DFT results

We ran LDA on SnHfSe3S (P1) (remark: doubtful: it includes the strain energy of another functional's geometry) and found that its mixing enthalpy with respect to Pc HfSnS4 and Pc HfSnSe4 is 7.701 meV/atom.
When the (11-20) surface of Co3Ge2 (P-6m2) (7.7 Å slab) is calculated with PBEsol, the work function Φ is 4.92 eV.
When the (010) surface of AlSc2Y2PN4 (Imm2) (4.5 Å slab) is calculated with PBEsol, the IP is 2.77 eV.
When Si on the Al site in AlYPAs (Pmm2) (doped with 10% silicon) is calculated with r2SCAN, the a is 4.073 angstrom, the lattice parameter b is 4.140 angstrom, the c-axis length is 6.289 angstrom, the average nearest-neighbor distance at the 4-coordinate dopant site is 2.349 angstrom and the ΔV_atom/V_atom is -0.837 %.
We ran HSE06 on γ-Si3N4 (Fd-3m) and found that its calculated largest energy gap near the Fermi level is 4.757 eV and its calculated E_gap (HOMO-LUMO) is 4.757 eV. Experimentally, it has a band gap of 4.8 eV (c (cubic)).
When the (100) surface of GaAlP2 (P-4m2) (5.8 Å film) is calculated with PBE, the electron affinity (EA) is 5.04 eV.
We ran PBEsol on a neutral Ti vacancy (site 1 of 2) in Ti2Pt2GeSi (P-4m2) (under -0.75% of biaxial strain in the (001) plane, 48-atom cell) (remark: doubtful: the moment doesn't fit the electron count, so bands are partly filled on this k-mesh) and found that its net spin magnetisation per cell is 1.362 μ_B and its maximum site-projected spin moment is 0.068 μ_B.
When the (010) surface of ScAlN2 (C2/m) (6.0 Å film) is calculated with BLYP, the electron affinity (EA) is 2.02 eV.
We ran PBEsol on Al substituting for Co (next to 2 Co, 4 Fe and 6 Ni) in Fe2Co3Ni3 (P-4m2) (1 in 12) and found that its a is 3.503 angstrom, its c-axis length is 6.945 angstrom, its average nearest-neighbor distance at the 12-coordinate dopant site is 2.500 angstrom and its ΔV_atom/V_atom is 0.661 %.
We ran PBE+D3(BJ) on a sheet of Janus PtSSe (5-layer slab) and found that its DOS near E_F (about ±0.2 eV) is 0.171 states/eV per atom.
When W4Mo (R-3m) is calculated with r2SCAN, the DOS near E_F (about ±0.2 eV) is 0.414 states/eV per atom.
We ran vdW-DF2 on the (001) surface of α-Cr (9.8 Å slab) (remark: doubtful: it includes the strain energy of another functional's geometry) and found that its γ_surf is 2.43 J/m2. When Cr (bcc, Im-3m) is measured, the mean surface energy is 2.32 J/m² (value for 0 K).
We ran LDA on Ga3P2N (Cmc21) and found that its mean atomic volume is 16.4 Å3/atom.
We ran HSE03 on a neutral Te monovacancy (site 4 of 4) in ordered Cd0.4Zn0.6Se0.2Te0.8 (Cm) (30 atoms/cell) and found that its calculated largest energy gap near the Fermi level is 1.490 eV and its calculated E_gap (HOMO-LUMO) is 1.490 eV.
We ran LDA on Sn3Ge5 (P-43m) and found that its DOS near E_F (about ±0.4 eV) is 0.055 states/eV per atom.
We ran HSE06@PBE on N on the O site in rutile HfO2 (1-in-16 replacement) and found that its calculated largest energy gap near the Fermi level is 2.589 eV, its calculated E_gap (HOMO-LUMO) is 2.493 eV, its net spin magnetisation per cell is 1 μ_B and its maximum site-projected spin moment is 0.262 μ_B. In experiments on undoped HfO2 (monoclinic, P21/c), the band gap is 5.7 eV.